First-principles data

| crystal | theory | remark | ΔH‡ (298 K, singlet path, vs. separated reactants) [kJ mol⁻¹] |
|---|---|---|---|
| gas-phase reaction Nb(CH3O)F4 + CH3OH → Nb(CH3O)2F3 + HF | PW6B95-D3(BJ)//ωB97X-D3(BJ) | the same calculation in ωB97M-V missed its lab check on activation energies; the saddle lies below the separated products | -0.4 |